Calculated properties

Calculations on aqueous [MoCl(OH)3(H2O)2]⁻ (octahedral, quartet) with B3LYP-D4/C-PCM with no outer waters (remark: a structure keeps a stray imaginary mode) yield a highest harmonic wavenumber of 3814 cm-1.
With B3LYP-D4/C-PCM with no outer waters, we obtain for aqueous-phase [MoF6(H2O)] (capped trigonal prismatic, singlet) a highest harmonic wavenumber of 3760 cm-1.
Calculations on aqueous-phase [Ti(C3H3O4)2(OH)2(H2O)] (distorted octahedral, singlet, ligand bound by 3 carboxyl O, protonated at carboxyl O ×2; ligand, in any protonation state: malonate) with B3LYP-D4/C-PCM with no outer waters yield a highest harmonic wavenumber of 3823 cm-1.
Calculations on aqueous-phase [CuF2(H2O)4] (octahedrally coordinated, doublet spin state) with B3LYP-D4/C-PCM with no outer waters yield a highest harmonic wavenumber of 3838 cm-1.
Calculations on aqueous [Ba(C6H4O2)(H2O)8] (distorted bicapped square antiprismatic, singlet, ligand bound by 2 phenolic O; ligand, in any protonation state: catecholate) with B3LYP-D4/C-PCM with no outer waters yield a highest harmonic wavenumber of 3848 cm-1.
With B3LYP-D4/C-PCM with no outer waters, we obtain for [Al(C2O4)3]³⁻(aq) (octahedral, singlet, ligand bound by 6 carboxyl O; ligand, in any protonation state: oxalate) a highest harmonic wavenumber of 1732 cm-1.
With B3LYP-D4/C-PCM with no outer waters, we obtain for aqueous [Fe(C2H7NO)(H2O)5]³⁺ (octahedral, sextet, ligand bound by 1 alcohol O, protonated at amine N; ligand, in any protonation state: ethanolamine) a highest harmonic wavenumber of 3812 cm-1.
With B3LYP-D4/C-PCM with no outer waters, we obtain for the [VO3Cl]²⁻ dianion in the aqueous phase (singlet, tetrahedral structure) a highest harmonic wavenumber of 905 cm-1.
With B3LYP-D4/C-PCM with no outer waters, we obtain for [RuF(OH)4(H2O)]⁻(aq) (octahedral structure, 2S + 1 = 3) a highest harmonic wavenumber of 3803 cm-1.
Calculations on aqueous [Fe(C5HF6O2)(H2O)4]²⁺ (octahedral, sextet, ligand bound by 2 carbonyl O; ligand, in any protonation state: hexafluoroacetylacetonate) with B3LYP-D4/C-PCM with no outer waters yield a highest harmonic wavenumber of 3803 cm-1.
Calculations on aqueous [SnCl2(H2O)4]²⁺ (octahedral, singlet) with B3LYP-D4/C-PCM with no outer waters yield a highest harmonic wavenumber of 3743 cm-1.
Calculations on aqueous [Ni(NH2OH)(H2O)5]²⁺ (octahedral, triplet, ligand bound by 1 amine N, protonated at O on N; ligand, in any protonation state: hydroxylamine) with B3LYP-D4/C-PCM with no outer waters yield a highest harmonic wavenumber of 3825 cm-1.
With B3LYP-D4/C-PCM with no outer waters, we obtain for [Pt(NO3)(H2O)3]+ in water (square planar, singlet, ligand bound by 1 O; ligand, in any protonation state: nitrate) a highest harmonic wavenumber of 3757 cm-1.
With B3LYP-D4/C-PCM with no outer waters, we obtain for aqueous [Zr(NO3)(OH)(H2O)5]²⁺ (dodecahedral, singlet, ligand bound by 2 O; ligand, in any protonation state: nitrate) a highest harmonic wavenumber of 3814 cm-1.
With B3LYP-D4/C-PCM with no outer waters, we obtain for aqueous [CeF(H2O)7]³⁺ (square antiprismatic, singlet) a highest harmonic wavenumber of 3815 cm-1.
With B3LYP-D4/C-PCM with no outer waters, we obtain for [Sb(C2H4NO2)(OH)3]⁻(aq) (seesaw, singlet, ligand bound by 1 amine N; ligand, in any protonation state: glycinate) a highest harmonic wavenumber of 3782 cm-1.